First-principles data

## Al substituting for Co at the Σ3 (112)[1-10] symmetric tilt grain boundary in fluorite CoSi2, one solute atom per 1.04 nm²
RPBE results
remark: not checked against measurements
segregation energy from a substitutional site in bulk CoSi2 (negative if bound) (most stable site): -0.56 eV